Calculated properties

formula; case; method; remark; Ea from the adsorbed reactant [eV]
the reaction O2* → 2 O* on Rh(211) precovered with 1.7 (MeCp) per nm²; 1.78 nm² cell; rev-vdW-DF2; "this method missed its lab check on clean surfaces' barriers; the layer rearranges into a lower form than its reference; it may split as it lands; the layer has a lower arrangement that the search missed; counts from the reactant's rearranged layer; the top may be too high, as its layer is in a higher form than the reactant's"; 0.19